{"compound": "Ba₂S₃", "space_group": "Cm", "method": "r²SCAN+rVV10", "atomic volume [Å³/atom]": 30.9}
{"compound": "Sc2HfRu3", "space_group": "P4/mmm", "method": "r2SCAN meta-GGA", "calculated fundamental gap including spin–orbit effects [eV]": 0.00}
{"compound": "Mg₂Au₉Zn", "space_group": "P4/mmm", "method": "r2SCAN meta-GGA", "n(Au 5d) per atom summed over filled states": 9.8, "Au 5d-band center vs. E_F (occupied states) [eV]": -4.82, "n(Zn 3d) per atom summed over filled states": 10, "Zn 3d-band center vs. E_F (occupied states) [eV]": -7.87}
{"compound": "BiIr₄S₈", "space_group": "C2/m", "method": "r2SCAN meta-GGA", "interband contribution to ε_2 at 0.5 eV": 0.02, "interband contribution to ε_2 at 0.75 eV": 0.90, "interband contribution to ε_2 at 1 eV": 2.0, "interband contribution to ε_2 at 1.25 eV": 3.2, "interband contribution to ε_2 at 1.5 eV": 5.3, "interband contribution to ε_2 at 2 eV": 11}
{"compound": "Sc₃NiIr₂", "space_group": "Cmmm", "method": "r2SCAN meta-GGA", "nickel electric field gradient (V_zz) [×10²¹ V/m²]": 0.93, "Ni quadrupolar asymmetry parameter η_Q": 0.16, "modulus of the nickel nuclear quadrupole coupling e²Qq/h [MHz]": 3.64, "Ni NQR frequency ν_NQR (highest line) [MHz]": 1.83}
{"compound": "EuRu2Si2", "space_group": "I4/mmm", "method": "r2SCAN meta-GGA", "n(Eu 5d) per atom summed over filled states": 1.7, "Eu 5d-band center vs. E_F (occupied states) [eV]": -3.36, "n(Eu 4f) per atom summed over filled states": 6.7, "Eu 4f-band center vs. E_F (occupied states) [eV]": -0.40, "n(Ru 4d) per atom summed over filled states": 7.5, "Ru 4d-band center vs. E_F (occupied states) [eV]": -2.41}
{"compound": "RbTl₂SbO₄", "space_group": "Cm", "method": "r2SCAN meta-GGA", "average Bader charge of Rb [e]": 0.86, "average Bader charge of Tl [e]": 0.71, "average Bader charge of Sb [e]": 2.76, "average Bader charge of O [e]": -1.26}
{"compound": "CaCuVTe₃", "space_group": "P2₁/m", "method": "r²SCAN+rVV10", "net magnetic moment μ [μB/atom]": 0.34}